compound & symmetry & system & method & calculated band gap [eV] & observed \\
\hline
MnHg$_2$Te$_3$ & Cm & sheared by +4.5% between the [010] and [001] axes & r²SCAN & 0.50 & - \\
Ba$_2$SrTi$_3$O$_9$ & P4/mmm & - & GGA-PBEsol & 1.75 & - \\
V$_2$Se$_2$Te & R3m & - & LAK & 0.00 & - \\
Ni$_2$Al$_3$ & P-3m1 & using the Pt$_2$Al$_3$ cell parameters & WC & 0.00 & - \\
Si$_5$C$_2$Ge$_2$Sn & R3m & - & rSCAN & 0.00 & - \\
Th$_2$N$_2$S & I4/mmm & - & mBJ & 2.77 & - \\
ordered Mg$_{0.8}$Zn$_{0.2}$O & I4/m & - & HSE06@PBE & 4.98 & - \\
InAlO$_3$ & R32 & ordered, space group R32, 88% unlike pairs & r²SCAN & 2.95 & - \\
NaCuH$_2$S$_2$ & Pccm & (010) in-plane biaxial strain of +0.5% & HSE03 & 2.82 & - \\
InGa$_3$Al$_2$N$_6$ & P3m1 & (0001) in-plane biaxial strain of -0.75% & GGA-PBE & 1.05 & - \\
Ga3As2Sb & Imm2 & -3% biaxial strain in the (100) plane, other dimensions held & HSE06@PBE & 1.17 & - \\
zinc-blende Si$_{0.5}$Ge$_{0.5}$ & - & (110) in-plane biaxial strain of +1.2% & HSE06 & 1.10 & Si0.5Ge0.5 (alloy, amorphous): optical gap 1.43 eV (film, hydrogenated a-Si,Ge:H, about 50 at.% Ge, magnetron sputtered, Tauc plot) \\
ordered Sn$_{0.25}$Ge$_{0.75}$Se & Pm & - & GW (G0W0 from PBEsol) & 0.86 & - \\
GaBAs$_2$ & R3m & (0001) in-plane biaxial strain of +3% & TASK & 0.57 & - \\
ordered Ga$_{0.2}$Al$_{0.8}$As & I-4 & using the GaAl$_4$P$_5$ cell parameters & HSE06@PBE & 1.95 & - \\
Sr$_2$ZrPbO$_6$ & P4mm & - & LDA & 0.67 & - \\